Compound & Symmetry & System & Theory & Remark & Result \\
\hline
wurtzite AlN & - & magnesium substituting for aluminum adjacent to magnesium substituting for aluminum (MgAl–MgAl), charge +1, spin 3/2, about C1 symmetry, nucleus: N with 3 Al at 1.90 to 1.93 Å and 1 Mg at 2.12 Å, 3.27 Å from the atom with the most spin & r2SCAN on HSE06 geometries & in a test radical the isotropic part was over 25% off the all-electron value & a$_{iso}$(¹⁴N) 9.63 MHz; axial part b of the ¹⁴N hyperfine interaction (A∥ = a$_{iso}$ + 2b) 8.42 MHz \\
wurtzite GaN & P63mc & Ca on Ga's site next to Li on Ga's site, charge -2, spin 1/2, about Cs symmetry, nucleus: N with 4 Ga at 1.93 to 1.97 Å, 2.91 Å from the atom with the most spin, mean of 2 alike & PBEsol on HSE06 geometries & - & a$_{iso}$(¹⁴N) 2.09 MHz; axial part b of the ¹⁴N hyperfine interaction (A∥ = a$_{iso}$ + 2b) 2.04 MHz; e²Qq/h (¹⁴N) 0.26 MHz; atomic spin population (Voronoi partitioning) 0.037 electrons \\
zinc-blende BN & - & hydrogen interstitial adjacent to a boron vacancy defect (H$_{\mathrm{i}}$–Vac$_{\mathrm{B}}$), charge +1, spin 3/2, about C3v symmetry, nucleus: N with 4 B at 1.57 Å, 2.41 Å from the atom with the most spin, mean of 3 alike & r2SCAN on HSE06 geometries & a state with opposed spins is lower; not HSE06's ground state; in a test radical the isotropic part was over 25% off the all-electron value & a$_{iso}$(¹⁴N) 2.97 MHz; axial part b of the ¹⁴N hyperfine interaction (A∥ = a$_{iso}$ + 2b) 1.31 MHz \\
cubic Y$_2$O$_3$ & - & nitrogen substituting for oxygen adjacent to calcium substituting for yttrium (NO–CaY), charge +1, spin 1/2, on the Y site with 6 O at a mean 2.28 Å, about C1 symmetry, nucleus: N with 1 O at 1.39 Å, 1 Ca at 2.36 Å and 2 Y at 2.45 to 2.61 Å, part of the defect and with the most spin & r2SCAN on HSE06 geometries & in a test radical the isotropic part was over 25% off the all-electron value & a$_{iso}$(¹⁴N) 45.6 MHz; axial part b of the ¹⁴N hyperfine interaction (A∥ = a$_{iso}$ + 2b) 35.4 MHz \\
sinoite (Si$_2$N$_2$O) & - & fluorine substituting for oxygen adjacent to aluminum substituting for silicon (FO–AlSi), charge -1, spin 1/2, about C1 symmetry, nucleus: N with 3 Si at 1.71 to 1.78 Å, 1.78 Å from the atom with the most spin & r2SCAN on HSE06 geometries & this charge is never the stable one; in a test radical the isotropic part was over 25% off the all-electron value & a$_{iso}$(¹⁴N) 54.7 MHz; axial part b of the ¹⁴N hyperfine interaction (A∥ = a$_{iso}$ + 2b) 4.74 MHz \\